Calculated properties

compound  space group  case  theory  result
Cs6RbSiAs7S15  P1  -  r²SCAN+rVV10  shear modulus μ 6 GPa; Young's modulus E 16 GPa
Pd6AuHg  C2/m  (112) surface  RPBE  RPBE-calculated hydrogen adsorption energy ΔE_H* -0.48 eV; DFT-RPBE OH adsorption energy 0.86 eV; RPBE adsorption energy difference ΔE_H − ΔE_OH -1.33 eV
Nb2PSe2  R-3m  -  r2SCAN  ΔEf -0.93 eV/atom
Ba₃Se₄SiTe  I4/mcm  -  r2SCAN  density 5.05 g cm⁻³; energy relative to the most stable decomposition products 47 meV atom⁻¹; cohesive energy Ec 4.33 eV/atom